At the r²SCAN+rVV10 level, an unsupported 6-cation-layer (001) slab cleaved from ferroelectric o-Hf₀.₅Zr₀.₅O₂ (Pca21) (polar axis along c, alternating Hf/Zr layers, uptake of 1 HF per 26 Å² on each face, face polarity labels taken from the as-cut slab) (remark: not checked against measurements; the film left that phase as it relaxed, and what it became depends on the search) shows a change from the bulk in the spacing between cation layers 1 and 2 (counted from the polarization's positive face) of 4.0 %, a change from the bulk in the spacing between cation layers 2 and 3 (counted from the polarization's positive face) of 4.2 %, a change from the bulk in the spacing between cation layers 3 and 4 (counted from the polarization's positive face) of 4.2 %, a change from the bulk in the spacing between cation layers 4 and 5 (counted from the polarization's positive face) of 4.2 % and a change from the bulk in the spacing between cation layers 5 and 6 (counted from the polarization's positive face) of 4.3 %.